{"formula": "zinc-blende ZnS", "sg": "F-43m", "xc": "PW91", "remark": "doubtful: it includes the strain energy of another functional's geometry", "energy per atom referenced to form 1 in space group R3m [meV/atom]": -0.88}